α-cristobalite SiO2(101) surface with 4.9 single silanol groups per nm², surface O atom (bonded to Si, and to Zr of the adsorbate; 0.3 Å below the adsorbate-free surface's top heavy atom) beside the adsorbed product of the step O-ZrCl3* + NH3 → O-ZrCl2(NH2)* + HCl (earlier: ZrCl4 binds at O-H and loses Cl as HCl), coverage = 0.61/nm2 / HSE06 ΔSCF on r2SCAN+rVV10 geometries (remark: its lab check passed, but had no case like this; the product may have lower forms) / core-level O 1s binding energy (from the vacuum level of the adsorbate-free surface, calibrated to one measured line): 537.10 eV / core-level O 1s binding-energy shift (relative to the substrate's own line): -0.85 eV
clean Ru(0001) surface, reaction HfCp(NMe2)3 → C11H22HfN3* + H* (by C-H scission; HfCp(NMe2)3 = (cyclopentadienyl)tris(dimethylamido)hafnium) at a full inhibitor layer of hexafluoroacetylacetone (enol) (bound by Hhfac → C5HO2F6* + ½ H2; 2.5 per nm²), 1.57 nm² of surface per supercell / r2SCAN+rVV10 (remark: not checked against measurements; an unconfirmed saddle; the inhibitors move aside, over an unknown barrier) / transition-state energy (relative to the separated reactants): -0.14 eV / activation barrier (from the adsorbed state): 0.70 eV / shift of the transition-state energy by the inhibitor (inhibited less uninhibited surface, each at its best site): 2.92 eV
fragmentation of adsorbed Ti(CH3)Cl2 into TiCl2 and CH3 adspecies on Al-terminated Al3Ti(110) / optB88-vdW//rev-vdW-DF2 (remark: this method puts whole depositions too far uphill) / reaction energy (each species adsorbed separately): 0.24 eV
W(111)/w-AlN(0001)/W(111) capacitor in short circuit, single-domain film of 8 cation layers, sharp interfaces, bcc W electrodes strained to the film lattice / r2SCAN+rVV10 (remark: not checked against measurements) / out-of-plane electric field in the film (negative if it opposes the polarization): -1.4 MV/cm
InGaZnO4 (amorphous), O atom (of a hydroxyl; neighbours Ga at 1.87 Å (which has 4 O), Zn at 2.09 Å (4 O), Zn at 2.09 Å (4 O); H at 1.000 Å; 1.0 Å from the defect) at interstitial H (charge +1; as a hydroxyl; nearest metals Ga at 2.5 Å, Zn at 2.5 Å, Zn at 2.5 Å, Zn at 2.6 Å and Ga at 3.0 Å) / LAK on r2SCAN geometries (remark: such values missed their lab check; a learned potential made the glass) / quadrupole coupling C_Q of ¹⁷O: -5.21 MHz / field-gradient asymmetry η: 0.27
clean m-HfO2(001), surface O atom (bonded to H and 2 Hf; 0.2 Å above the adsorbate-free surface's top heavy atom) beside reacted H2O (split into OH (on Hf) and H (on O)), coverage = 0.95/nm2 / r2SCAN ΔSCF on r2SCAN+rVV10 geometries (remark: its lab check passed, but had no case like this; the surface is metastable, as it has a lower form; other products may be lower) / core-level O 1s binding energy (from the vacuum level of the adsorbate-free surface, calibrated to one measured line): 537.75 eV / core-level O 1s binding-energy shift (relative to the substrate's own line): 1.70 eV / initial-state part of the O 1s shift (relative to the substrate's own line): 0.51 eV / final-state (screening) part of the O 1s shift (relative to the substrate's own line): 1.19 eV
zinc blende gallium antimonide, point defect Ti_Ga / r2SCAN+rVV10 (remark: the spin is unsure) / unpaired electrons (charge +1): 0.0 / unpaired electrons (charge 0): 1 / unpaired electrons (charge -1): 2 / local moment on the Ti atom (charge 0, in its PAW sphere): 0.93 μB / local moment on the Ti atom (charge -1, in its PAW sphere): 1.43 μB
OH-terminated amorphous Al2O3 (7.2 OH nm⁻²), reaction Ru(tmm)(CO)3 → Ru(tmm)(CO)2* + CO (Ru(tmm)(CO)3 = tricarbonyl(trimethylenemethane)ruthenium) at a full inhibitor layer of ethanol (bound by EtOH + OH* → C2H5O* + H2O; 5.4 per nm²), 1.11 nm² surface unit cell, gas-phase pressure of 10 Pa / transition-state theory on r2SCAN+rVV10 (remark: not checked against measurements; from a constrained structure, not a true saddle; one patch of a glass that a learned potential made; the slab has a lower form; with estimated vibrations) / log10 of the prefactor of the reaction from the adsorbed state in s⁻¹ (250 °C): 13.4 / log10 of the rate constant of the reaction from the adsorbed state in s⁻¹ (250 °C): -32.9